First-principles data

* In$_{2}$N$_{5}$Sc$_{2}$Y(010) slab (space group #44), 4.6 Å film: PW91 (remark: doubtful: it includes the strain energy of another functional's geometry) specific surface energy 0.8 J/m²
* antifluorite BBe$_{2}$(110) slab, 9.7 Å film: PET-OMat-S (machine-learned potential) specific surface energy 1.9 J/m²
* zinc-blende AlAs(110) slab (space group #216), 10.1 Å film: RPBE (remark: doubtful: it includes the strain energy of another functional's geometry) specific surface energy 0.7 J/m²
* NbW (space group Cmmm), (100) surface, 8.0 Å film: MACE-MPA-0 (machine-learned potential) specific surface energy 3.0 J/m²